Simulation summary

Calculations on Pb3CuGe5O14 in C2/c with r2SCAN+U yield a spontaneous magnetization of 0.037 T.
With r2SCAN, we obtain for Y4PtInGe4 in #12 a spontaneous magnetization of 0.023 T and a spin polarization at the Fermi level of 3 %.
With r2SCAN+U, we obtain for BaPuCl4 in C2/c a spontaneous magnetization of 0.39 T.
With r2SCAN, we obtain for Sc4IrSb in #11 a spontaneous magnetization of 0.10 T and a spin polarization at the Fermi level of 21 %.
With r2SCAN+U, we obtain for CeGdAl2O6 in #44 a spontaneous magnetization of 0.66 T.
Calculations on Na2UO3 in C2/m with r2SCAN+U yield a spontaneous magnetization of 0.27 T.
Calculations on ScCo3 in P63/mmc with r2SCAN yield a spontaneous magnetization of 0.93 T and a spin polarization at the Fermi level of -61 %.
With r2SCAN+rVV10, we obtain for BaSrPdAl in #160 a spontaneous magnetization of 0.048 T and a spin polarization at the Fermi level of -30 %.
Calculations on Sr2Ca3Ge4 in #14 with r2SCAN yield a spontaneous magnetization of 0.024 T and a spin polarization at the Fermi level of -32 %.
Calculations on CsTlWBr6 in #163 with r2SCAN+U+rVV10 yield a spontaneous magnetization of 0.066 T.
Calculations on Eu3P6O6N8 in #147 with r2SCAN yield a spontaneous magnetization of 0.88 T.
Calculations on CaMn4S8 in #166 with r2SCAN yield a spontaneous magnetization of 0.19 T and a spin polarization at the Fermi level of 11 %.